InYSe3 [P2_1/m], (010) surface, 6.2 Å slab | HSE12 | ionisation energy: 5.83 eV
CoC4N2H4Cl2 [Cmmm], two-dimensional crystal, N = 2 layers | r2SCAN+rVV10 | ionisation energy: 5.26 eV